DFT results

the SrSnS2 (100) surface in P21/m, no. 11 (film thickness 4.2 Å) was studied in LDA, where its electron affinity equals 2.54 eV.

Within HSE06, the Ca2CdSb2 (010) surface in Pnma, no. 62 (film thickness 9.2 Å) is found to have an electron affinity of 3.21 eV.

The (11-20) facet of BaSiF6 (barium silicofluoride) in R-3m, no. 166 (film thickness 3.6 Å) was studied in LDA, where its electron affinity equals 1.69 eV.

A sheet of InGaSSe in Cm (3 layers) was studied in r2SCAN+D4 (remark: doubtful), where its electron affinity equals 3.94 eV.

Within WC, the RbK2Bi (11-20) surface in P-6m2, no. 187 (film thickness 6.2 Å) is found to have an electron affinity of 0.88 eV.

Within rev-vdW-DF2, a sheet of RhPoAt in C2/m, no. 12 (N = 3 layers) is found to have an electron affinity of 4.12 eV.

Within rMS-RPBEl, a sheet of MgTe (magnesium telluride) in R-3m, no. 166 (N = 4 layers) is found to have an electron affinity of 2.91 eV.

the Mg2ZnN2 (110) surface in I4/mmm, no. 139 (film thickness 6.6 Å) was studied in HSE06, where its electron affinity equals 3.05 eV.